Computed values

harmonic transition-state theory on rev-vdW-DF2 gives the reaction cyclo[C(C(C)(CH2))CHCHC(CO)CHCH]* → cyclo[C(C(C)(CH2))CHCHCCHCH]* + CO* on Ru(10-11) (remark: this method missed its lab check on barriers) a log10 of the forward rate constant in s⁻¹ (200 °C) of 3.9, a log10 of the forward rate constant in s⁻¹ (300 °C) of 5.8, a log10 of the forward rate constant in s⁻¹ (400 °C) of 7.1 and a log10 of the backward rate constant in s⁻¹ (300 °C, per site at unit coverages) of 4.5.

harmonic transition-state theory on optB88-vdW//rev-vdW-DF2 gives the reaction cyclo[CH(O)CHCHCHCH]* → (Cp)* + O* on Rh(111) precovered with 9.9 O per nm² (A = 1.01 nm²) (remark: the same calculation in rev-vdW-DF2 missed its lab check on clean surfaces' barriers; the layer rearranges into a higher form than its reference, and a lower one may exist; the search may have missed a lower arrangement of the layer) a log10 of the forward rate constant in s⁻¹ (200 °C) of 1.5, a log10 of the forward rate constant in s⁻¹ (300 °C) of 3.7, a log10 of the forward rate constant in s⁻¹ (400 °C) of 5.2 and a log10 of the backward rate constant in s⁻¹ (300 °C, per site at unit coverages) of 1.6.

harmonic transition-state theory on optB88-vdW//rev-vdW-DF2 predicts that AlH3(N(CH3)3)* → AlH2(N(CH3)3)* + H* on Al/Co-terminated CoAl(110) (remark: the same calculation in rev-vdW-DF2 missed its lab check on barriers; it probably has a faster way to split) has a log10 of the forward rate constant in s⁻¹ (200 °C) of 12.9, a log10 of the forward rate constant in s⁻¹ (300 °C) of 12.9, a log10 of the forward rate constant in s⁻¹ (400 °C) of 13.0, a log10 of the backward rate constant in s⁻¹ (300 °C, per site at unit coverages) of 12.0 and a log10 of the reaction probability per collision from the gas (300 °C) of 0.0.

harmonic transition-state theory on optB88-vdW//rev-vdW-DF2 predicts that scission of BBB* into B2* and B* on γ-TiAl(110) terminated by Al (remark: the same calculation in rev-vdW-DF2 missed its lab check on barriers; the saddle has no imaginary mode on a rigid slab; the surface itself rearranges) has a log10 of the forward rate constant in s⁻¹ (200 °C) of 0.2, a log10 of the forward rate constant in s⁻¹ (300 °C) of 2.4, a log10 of the forward rate constant in s⁻¹ (400 °C) of 4.0 and a log10 of the backward rate constant in s⁻¹ (300 °C, per site at unit coverages) of 9.3.

harmonic transition-state theory on rev-vdW-DF2 gives the dissociation step *Ir(CO)3 → *Ir(CO)2 + *CO on the (111) facet of Ir (remark: this method missed its lab check on barriers) a log10 of the forward rate constant in s⁻¹ (200 °C) of 12.1, a log10 of the forward rate constant in s⁻¹ (300 °C) of 12.2, a log10 of the forward rate constant in s⁻¹ (400 °C) of 12.3 and a log10 of the backward rate constant in s⁻¹ (300 °C, per site at unit coverages) of 9.3.

harmonic transition-state theory on rev-vdW-DF2 gives W(CO)2* → W(CO)* + CO* on Si-terminated tetragonal WSi2(112) (remark: this method missed its lab check on barriers) a log10 of the forward rate constant in s⁻¹ (200 °C) of -2.3, a log10 of the forward rate constant in s⁻¹ (300 °C) of 0.2, a log10 of the forward rate constant in s⁻¹ (400 °C) of 2.0 and a log10 of the backward rate constant in s⁻¹ (300 °C, per site at unit coverages) of 12.1.

harmonic transition-state theory on RPBE//rev-vdW-DF2 gives the reaction CHCHCHCH(CH)O* + O* → CHCHCHCH(C)O* + OH* on Mo(111) a log10 of the forward rate constant in s⁻¹ (200 °C, per site at unit coverages) of 5.2, a log10 of the forward rate constant in s⁻¹ (300 °C, per site at unit coverages) of 6.6, a log10 of the forward rate constant in s⁻¹ (400 °C, per site at unit coverages) of 7.6 and a log10 of the backward rate constant in s⁻¹ (300 °C, per site at unit coverages) of 4.0.

harmonic transition-state theory on optB88-vdW//rev-vdW-DF2 predicts that the surface step cyclo[CH(SiH2)CHCHCHCH]* → (Cp)* + SiH2* on the Si-terminated C54-TiSi2(111) surface (remark: the same calculation in rev-vdW-DF2 missed its lab check on barriers) has a log10 of the forward rate constant in s⁻¹ (200 °C) of 7.4, a log10 of the forward rate constant in s⁻¹ (300 °C) of 8.2 and a log10 of the forward rate constant in s⁻¹ (400 °C) of 8.8.

harmonic transition-state theory on RPBE//rev-vdW-DF2 gives the reaction SiI* + H* → HI* + Si* on Si-terminated tetragonal MoSi2(112) (remark: the surface itself rearranges; only an estimate, as no saddle converged) a log10 of the forward rate constant in s⁻¹ (200 °C, per site at unit coverages) of -1.2, a log10 of the forward rate constant in s⁻¹ (300 °C, per site at unit coverages) of 1.2 and a log10 of the forward rate constant in s⁻¹ (400 °C, per site at unit coverages) of 3.0.

harmonic transition-state theory on optB88-vdW//rev-vdW-DF2 predicts that the surface step AlH(CH3)2F* + RuF4* → Ru(CH3)F4* + AlH(CH3)F* on the aluminum-terminated (100) face of RuAl (remark: the same calculation in rev-vdW-DF2 missed its lab check on barriers; the barrier may be too low, as DFT didn't follow the whole path) has a log10 of the forward rate constant in s⁻¹ (200 °C, per site at unit coverages) of -2.1, a log10 of the forward rate constant in s⁻¹ (300 °C, per site at unit coverages) of 0.5, a log10 of the forward rate constant in s⁻¹ (400 °C, per site at unit coverages) of 2.3 and a log10 of the backward rate constant in s⁻¹ (300 °C, per site at unit coverages) of 2.3.

harmonic transition-state theory on optB88-vdW//rev-vdW-DF2 gives the elementary step CH2N* → HCN* + H* at the Al/Ni-terminated (110) surface of NiAl (remark: the same calculation in rev-vdW-DF2 missed its lab check on barriers) a log10 of the forward rate constant in s⁻¹ (200 °C) of 0.5, a log10 of the forward rate constant in s⁻¹ (300 °C) of 2.7, a log10 of the forward rate constant in s⁻¹ (400 °C) of 4.3 and a log10 of the backward rate constant in s⁻¹ (300 °C, per site at unit coverages) of 6.0.

harmonic transition-state theory on RPBE//rev-vdW-DF2 predicts that the reaction SiCl2I2* → SiClI2* + Cl* on Si-terminated TiSi(210) (axes b < c < a) (remark: an adsorbate has partly split; it probably has a faster way to split; no saddle was found on the path) has a log10 of the forward rate constant in s⁻¹ (200 °C) of 12.2, a log10 of the forward rate constant in s⁻¹ (300 °C) of 12.5 and a log10 of the forward rate constant in s⁻¹ (400 °C) of 12.8.

harmonic transition-state theory on rev-vdW-DF2 gives the decomposition of surface-bound CH3CH2CH2CH3 to surface-bound CH3CH2CH2CH2 and hydrogen adatom on Co(0001) (remark: this method missed its lab check on barriers) a log10 of the forward rate constant in s⁻¹ (200 °C) of 4.3, a log10 of the forward rate constant in s⁻¹ (300 °C) of 5.7, a log10 of the forward rate constant in s⁻¹ (400 °C) of 6.6, a log10 of the backward rate constant in s⁻¹ (300 °C, per site at unit coverages) of 5.6 and a log10 of the reaction probability per collision from the gas (300 °C) of -6.2.

harmonic transition-state theory on optB88-vdW//rev-vdW-DF2 predicts that splitting of chemisorbed CH3CH2CH2CH into adsorbed CH3CH2CH2C and a hydrogen adatom on Si-terminated CoSi2(111) (remark: the same calculation in rev-vdW-DF2 missed its lab check on barriers) has a log10 of the forward rate constant in s⁻¹ (200 °C) of -0.6, a log10 of the forward rate constant in s⁻¹ (300 °C) of 1.8, a log10 of the forward rate constant in s⁻¹ (400 °C) of 3.5 and a log10 of the backward rate constant in s⁻¹ (300 °C, per site at unit coverages) of 6.8.

harmonic transition-state theory on rev-vdW-DF2 gives the elementary step CH3C(CH2)NC* → CH3C(CH2)N* + C* on NiSi(111) with mixed Ni/Si termination (remark: this method missed its lab check on barriers; the surface itself rearranges; the barrier may be far too high, as the path may not begin at the reactant's lowest pose) a log10 of the forward rate constant in s⁻¹ (200 °C) of -0.4, a log10 of the forward rate constant in s⁻¹ (300 °C) of 2.1, a log10 of the forward rate constant in s⁻¹ (400 °C) of 3.9 and a log10 of the backward rate constant in s⁻¹ (300 °C, per site at unit coverages) of -0.9.

harmonic transition-state theory on RPBE//rev-vdW-DF2 predicts that Rh(CH2CHCH2)(CO)2* decomposition to Rh(CO)2* + CH2CHCH2* on an Si-terminated MnP-type RhSi(011) slab with axes labelled so that b < a < c has a log10 of the forward rate constant in s⁻¹ (200 °C) of 13.0, a log10 of the forward rate constant in s⁻¹ (300 °C) of 13.1, a log10 of the forward rate constant in s⁻¹ (400 °C) of 13.1, a log10 of the backward rate constant in s⁻¹ (300 °C, per site at unit coverages) of 4.0 and a log10 of the reaction probability per collision from the gas (300 °C) of 0.0.

harmonic transition-state theory on r2SCAN+rVV10//rev-vdW-DF2 gives cyclo[C(CH2CH3)(SiH3)CHCHCHCH]* dissociation to (EtCp)* and SiH3* over Si-terminated IrSi(011) (indexed with b < a < c) (remark: the same calculation in rev-vdW-DF2 missed its lab check on barriers; a much lower path may exist; it probably has a faster way to split; further bonds break past the saddle) a log10 of the forward rate constant in s⁻¹ (200 °C) of -2.3, a log10 of the forward rate constant in s⁻¹ (300 °C) of 0.7, a log10 of the forward rate constant in s⁻¹ (400 °C) of 2.8, a log10 of the backward rate constant in s⁻¹ (300 °C, per site at unit coverages) of -11.4 and a log10 of the reaction probability per collision from the gas (300 °C) of -0.5.

harmonic transition-state theory on r2SCAN+rVV10//rev-vdW-DF2 predicts that the elementary step CH2OH* → HCHO* + H* at the Hf/N-terminated (100) surface of HfN (remark: the same calculation in rev-vdW-DF2 missed its lab check on barriers; the program warned about an electronic state) has a log10 of the forward rate constant in s⁻¹ (200 °C) of 7.0, a log10 of the forward rate constant in s⁻¹ (300 °C) of 7.9, a log10 of the forward rate constant in s⁻¹ (400 °C) of 8.5 and a log10 of the backward rate constant in s⁻¹ (300 °C, per site at unit coverages) of -3.1.

harmonic transition-state theory on rev-vdW-DF2 gives CH2C(a) → CH2(a) + C(a), NbSi2(10-12), Si termination (remark: this method missed its lab check on barriers) a log10 of the forward rate constant in s⁻¹ (200 °C) of 0.7, a log10 of the forward rate constant in s⁻¹ (300 °C) of 2.8, a log10 of the forward rate constant in s⁻¹ (400 °C) of 4.3 and a log10 of the backward rate constant in s⁻¹ (300 °C, per site at unit coverages) of 5.8.

harmonic transition-state theory on r2SCAN+rVV10//rev-vdW-DF2 gives the reaction Al(MeCp)(CH3)* → Al(MeCp)* + CH3* on Al/Sc-terminated Al3Sc(111) (remark: the same calculation in rev-vdW-DF2 missed its lab check on barriers) a log10 of the forward rate constant in s⁻¹ (200 °C) of 6.3, a log10 of the forward rate constant in s⁻¹ (300 °C) of 7.5, a log10 of the forward rate constant in s⁻¹ (400 °C) of 8.3 and a log10 of the backward rate constant in s⁻¹ (300 °C, per site at unit coverages) of 4.9.

harmonic transition-state theory on RPBE//rev-vdW-DF2 gives the elementary step CH3CCHC* → CH2CCHC* + H* at the Co/Si-terminated (100) surface of CoSi a log10 of the forward rate constant in s⁻¹ (200 °C) of 4.2, a log10 of the forward rate constant in s⁻¹ (300 °C) of 5.7, a log10 of the forward rate constant in s⁻¹ (400 °C) of 6.8 and a log10 of the backward rate constant in s⁻¹ (300 °C, per site at unit coverages) of 10.2.

harmonic transition-state theory on r2SCAN+rVV10//rev-vdW-DF2 predicts that the reaction chain-C6* → 2 CCC* on Si-terminated PtSi(011) (axes b < a < c) (chain-C6: a chain of bare carbon atoms) (remark: the same calculation in rev-vdW-DF2 missed its lab check on barriers) has a log10 of the forward rate constant in s⁻¹ (200 °C) of -9.9, a log10 of the forward rate constant in s⁻¹ (300 °C) of -6.1 and a log10 of the forward rate constant in s⁻¹ (400 °C) of -3.5.

harmonic transition-state theory on rev-vdW-DF2 gives the decomposition of surface-bound W(CH3)6 to surface-bound W(CH2)(CH3)5 and hydrogen adatom on W(110) (remark: this method missed its lab check on barriers; a reactant or product has no intact minimum) a log10 of the forward rate constant in s⁻¹ (200 °C) of 9.3, a log10 of the forward rate constant in s⁻¹ (300 °C) of 9.9, a log10 of the forward rate constant in s⁻¹ (400 °C) of 10.2 and a log10 of the reaction probability per collision from the gas (300 °C) of -0.1.

harmonic transition-state theory on r2SCAN+rVV10//rev-vdW-DF2 predicts that TiCl* dissociation to Ti* and Cl* on the Al-terminated Al3Ti(110) surface (remark: the same calculation in rev-vdW-DF2 missed its lab check on barriers) has a log10 of the forward rate constant in s⁻¹ (200 °C) of 0.5, a log10 of the forward rate constant in s⁻¹ (300 °C) of 2.6, a log10 of the forward rate constant in s⁻¹ (400 °C) of 4.0 and a log10 of the backward rate constant in s⁻¹ (300 °C, per site at unit coverages) of 11.7.